Calculated properties

Compound  Symmetry  Method  Tl 6s orbital occupancy per atom  Thallium 6s band centre (filled states only, valence band top at zero) [eV]  Tl 6p orbital occupancy per atom  Bi 6s orbital occupancy per atom  Bismuth 6s band centre (filled states only, valence band top at zero) [eV]  Bi 6p orbital occupancy per atom
TlBi2Br7  P-1  r²SCAN+rVV10  2.0  -3.22  0.8  2.0  -9.46  2.0